Calculated properties

Task: estimate the PBEsol result for KYIrO4 in I4mm.
Answer: theoretical density 7.034 g/cm3, mean nearest-neighbour (NN) spacing 2.068 angstrom, a-axis length 3.866 angstrom, lattice parameter c 12.14 angstrom and mean radius of the first coordination shell around the yttrium site 2.110 angstrom

In experiments on unstrained H3Cu2O3Cl (paratacamite, R-3m), the density is 3.74 g/cm³.
Q: What does r2SCAN give for H3Cu2O3Cl in R-3m (+1.6% isotropic strain within the (10-10) plane) (remark: doubtful: the cell's symmetry or starting geometry may have kept it from a lower structure)?
A: The theoretical density is 3.708 g/cm3, the shortest center-to-vertex distance in the Cu coordination polyhedron is 1.956 angstrom, the longest Cu–neighbour distance in the first coordination sphere is 2.149 angstrom and the strain perpendicular to the (10-10) plane is -1.943 %.

In the lab, TiNiGe (NiTiSi type, Pnma) shows a density of 7.11 g/cm³ (293 K, X-ray density, X-ray diffraction).
Q: What does PBEsol give for TiNiGe half-Heusler?
A: The theoretical density is 6.807 g/cm3, the mean nearest-neighbour (NN) spacing is 2.421 angstrom, the a-axis length is 5.592 angstrom and the average distance from the Ge site to its 4 nearest neighbors is 2.421 angstrom.

Q: What does PBEsol give for Ag2NiSn in Pm?
A: The theoretical density is 10.01 g/cm3, the mean nearest-neighbour (NN) spacing is 2.692 angstrom, the a-axis length is 5.183 angstrom, the b-axis lattice constant is 4.442 angstrom, the lattice parameter c is 5.668 angstrom and the lattice parameter β (conventional cell) is 90.09 degrees.

In the lab, unstrained TiCo2Sn (AlCu2Mn type, Fm-3m) shows a density of 8.49 g/cm³ (X-ray density).
Q: What does PBEsol give for Heusler TiCo2Sn in Fm-3m (-1% [110] uniaxial strain)?
A: The theoretical density is 8.766 g/cm3, the mean nearest-neighbour (NN) spacing is 2.585 angstrom, the shortest center-to-vertex distance in the Sn coordination polyhedron is 2.590 angstrom, the longest Sn–neighbour distance in the first coordination sphere is 2.603 angstrom and the mean transverse strain ε_trans is 0.303 %.

Experiment gives InSb (zincblende, F-43m) a density of 5780 kg/m³ (298 K).
Q: What does PBE give for beta-Sn-type InSb?
A: The theoretical density is 6.933 g/cm3, the mean nearest-neighbour (NN) spacing is 3.089 angstrom, the a-axis length is 5.971 angstrom, the lattice parameter c is 3.179 angstrom and the minimum nearest-neighbour distance for In is 3.089 angstrom.

Task: estimate the PBEsol result for CdHgSn2S4 in P3m1.
Answer: theoretical density 5.494 g/cm3, mean nearest-neighbour (NN) spacing 2.666 angstrom, a-axis length 4.616 angstrom, lattice parameter c 11.12 angstrom and average distance from the Sn site to its 4 nearest neighbors 2.696 angstrom

Q: What does PBEsol give for K3Cl2Br in I4/mmm?
A: The theoretical density is 2.317 g/cm3, the mean nearest-neighbour (NN) spacing is 3.126 angstrom, the a-axis length is 4.495 angstrom, the lattice parameter c is 19.02 angstrom and the average distance from the K site to its 6 nearest neighbors is 3.176 angstrom.

Experiment gives unstrained MnSi (P213) a density of 5.9 g/cm³ (given as specific gravity).
Task: estimate the PBEsol result for B20 MnSi (-0.5% isotropic strain within the (001) plane).
Answer: theoretical density 6.213 g/cm3, mean nearest-neighbour (NN) spacing 2.255 angstrom, shortest center-to-vertex distance in the Si coordination polyhedron 2.255 angstrom, longest Si–neighbour distance in the first coordination sphere 2.767 angstrom and strain perpendicular to the (001) plane 0.323 %

Task: estimate the PBEsol result for B3InP4 in P-4m2.
Answer: theoretical density 3.939 g/cm3, mean nearest-neighbour (NN) spacing 2.053 angstrom, a-axis length 3.357 angstrom, lattice parameter c 10.14 angstrom and average distance from the In site to its 4 nearest neighbors 2.463 angstrom

Task: estimate the PBE result for AgSn2 in P6/mmm.
Answer: theoretical density 7.726 g/cm3, mean nearest-neighbour (NN) spacing 3.057 angstrom, a-axis length 5.271 angstrom, lattice parameter c 3.085 angstrom and average distance from the Sn site to its 11 nearest neighbors 3.252 angstrom

Q: What does rev-vdW-DF2 give for AuTlO2 in P4mm?
A: The theoretical density is 11.63 g/cm3, the a-axis length is 4.217 angstrom, the lattice parameter c is 3.478 angstrom and the average distance from the Tl site to its 4 nearest neighbors is 2.579 angstrom.